The (001) surface plane of ordered InSb0.25As0.75 (#11) was studied in r2SCAN+rVV10, where its IP equals 5.14 eV.

Within DFT-r2SCAN, AlSiCN (#31) is found to have a D_calc of 3.24 g cm⁻³ and a cohesive energy (E_coh) of 6.10 eV per atom.

Within DFT-r2SCAN, the (10-14) surface plane of Zr2Re3Os (#148) is found to have a work function of 4.29 eV.

A neutral Ni vacancy in NiFe2(PO4)2 (P21/c) was studied in r2SCAN+U, where its net moment change per monovacancy (ΔM_vac) equals -2 μ_B.

PbGeO4 (I41/a) was studied in r2SCAN+rVV10, where its bulk modulus B0 equals 165 GPa.

Cs20Ag8BiCu2Ta9Te40 (F222) was studied in r2SCAN+rVV10, where its mean atomic volume equals 39.9 Å^3/atom.

NaBa8Cu3(AsO4)7(SO4) (#6) was studied in r2SCAN+U (remark: the magnetic order is undecided), where its net magnetization equals 0.02 μB/atom.

Within r2SCAN+rVV10, BaSiF6 (#166) is found to have a D_calc of 4.53 g cm⁻³, an energy above the convex hull of competing phases of -183 meV atom⁻¹ and a cohesive energy (E_coh) of 5.44 eV per atom. Measurements on it find a density of 4.279 g/cm³.

Within DFT-PBEsol, the (130) surface plane of PdAl3 (#63) is found to have a γ_surf of 1.16 J/m2.

Within DFT-r2SCAN, the (0001) surface of Zr2Fe3Ni (P63/mmc) is found to have a γ_surf of 2.38 J/m2.

The (100) surface plane of Y4GaZrS4 (#87) was studied in DFT-PBEsol, where its γ_surf equals 0.98 J/m2.

Within a search for surface states (r2SCAN+rVV10), Cd2BeTe3 (Cmc21) (face: (1 0 0)) is found to have a calculated part of the energy gap Eg taken up by surface states of 0.00 eV, a calculated extension of filled surface states into the gap from the valence band edge of 0.00 eV and a calculated band gap narrowing due to unoccupied surface states of 0.00 eV.

The (010) surface of Cd6Zn(SH)S6Cl (Pmn21) was studied in band alignment in G0W0 (on r2SCAN's bands) (remark: about 1.0 eV less on a face of like energy), where its E_vac − E_VBM at the G0W0 level equals 8.12 eV and its depth of the G0W0 conduction band minimum below the vacuum level at the most stable surface equals 5.39 eV.

AgBi4Te3 (#166) was studied in r2SCAN+D4, where its formation energy from the elements equals -0.08 eV per atom.

Within DFT-r2SCAN, Hg2Pd2O7 (#227) is found to have a bulk modulus B0 of 171 GPa.

Cs2AgGe3Sb (#198) was studied in DFT-r2SCAN, where its shear modulus equals 12 GPa and its Young's modulus (Y) equals 30 GPa.

Within DFT-r2SCAN, a neutral oxygen vacancy defect in Ag5Nb8O24 (#16) (O-rich regime) is found to have a defect formation energy of 1.24 eV.

Within DFT-r2SCAN, the (110) surface plane of Mg2ZnBeTe4 (#82) is found to have a γ_surf of 0.36 J/m2.

The (11-21) surface plane of CoTe3 (#162) (NSP calculation) was studied in r2SCAN+rVV10, where its work function equals 5.03 eV.

LuY2CuO6 (#67) was studied in DFT-r2SCAN, where its calculated energy band gap equals 0.91 eV.

ScZrC2 (#166) was studied in DFT-r2SCAN, where its D_calc equals 5.13 g cm⁻³, its energy above the convex hull of competing phases equals 139 meV atom⁻¹, its cohesive energy (E_coh) equals 6.89 eV per atom and its N(EF) equals 0.48 per eV per atom.

Within DFT-r2SCAN, Gd3NTe3 (#62) is found to have a mean atomic volume of 28.5 Å^3/atom.

Within DFT-r2SCAN, Tm2Fe2Br (#194) is found to have a crystal elongation from the Wulff construction of 1, an ECS flatness of 2.83, a relative area of the most exposed facet family in the Wulff construction of 56 %, an average surface energy γ_avg of the Wulff particle of 0.71 J/m2, a formation energy of a 5 nm nanoparticle of -0.439 eV per atom and a sphericity of the Wulff shape of 0.78.

Within a learned potential, on a structure that the potential relaxed and DFT didn't, Hf6Pd7Al16 (#225) is found to have an equilibrium volume V0 from ML force field relaxation only (no DFT relaxation) of 15.98 Å^3/atom, an E_f (MLIP energy and geometry, not DFT-relaxed) of -0.749 eV per atom and a MLIP energy above competing phases (MLIP-relaxed structure, no DFT relaxation) of -23 meV atom⁻¹.

Within DFT-r2SCAN, Co5Pt4 (Cmcm) is found to have a D_calc of 15.17 g cm⁻³, an energy above the convex hull of competing phases of 61 meV atom⁻¹, a cohesive energy (E_coh) of 5.22 eV per atom and a N(EF) of 0.62 per eV per atom.

Zn5Al8 (#87) (slab: large) was studied in DFT-r2SCAN, where its adsorption energy E_ads of F at the r2SCAN level equals -1.53 eV.

Cr2ZrO8 (#31) was studied in DFT-r2SCAN, where its D_calc equals 2.81 g cm⁻³, its energy above the convex hull of competing phases equals -26 meV atom⁻¹ and its cohesive energy (E_coh) equals 5.48 eV per atom.

CsZr6Se8 (#25) was studied in DFT-r2SCAN, where its mean atomic volume equals 25.2 Å^3/atom.

Within DFT-HSE06, stillwellite-type BaBAsO5 is found to have a calculated energy band gap of 5.81 eV.

InGaS3 (#159) was studied in r2SCAN+rVV10, where its D_calc equals 4.09 g cm⁻³, its energy above the convex hull of competing phases equals 33 meV atom⁻¹ and its cohesive energy (E_coh) equals 3.75 eV per atom.

Within DFT-r2SCAN, GaVO4 (#63) is found to have a calculated Eg^dir of 3.60 eV.

Within r2SCAN+rVV10, against HSE06's band edges, interstitial H in CaSnS2 (R-3m) is found to have a donor level below the CBM of 1.23 eV, an energy of the defect's acceptor level (E_VBM = 0) of 0.57 eV and a depth ΔE of the deepest defect level from the closer of Ec and Ev of 0.57 eV.